DFT-HSE06 gives BiGaO₃ [R3c, #161] an εs of 32.6.

As measured, SmTiTaO6 (Pnma) has a static permittivity of 41.8 (ceramic, microwave frequency). DFT-r2SCAN gives SmTiTaO6 [Pna21] an εs of 46.4.

r2SCAN+rVV10 gives Na₃PO₄ [Pmn2₁, #31] an εs of 4.4.

DFT-r2SCAN predicts that LiRaCl₃ [Pm-3m, #221] has an εs of 18.4.

DFT-r2SCAN predicts that NaGaS₂ [I-42d, #122] has an εs of 7.9.

DFT-r2SCAN predicts that defect chalcopyrite CdAl2S4 [I-4] has an εs of 7.6.

r2SCAN+rVV10 predicts that Ca₂CdP₂ [Cmc2₁, #36] has an εs of 16.1.

r2SCAN+rVV10 predicts that Cs₂HfCl₄F₂ [C2/m, #12] has an εs of 5.2.

r2SCAN+D4 gives Ga3AsO6 [P-3] an εs of 9.7.

DFT-r2SCAN predicts that tetragonal CsN₃ has an εs of 5.7.

DFT-r2SCAN predicts that Th3O4Br4 [C2/m] has an εs of 12.5.

r2SCAN+rVV10 predicts that NaC2O2 [P21/c] has an εs of 5.2.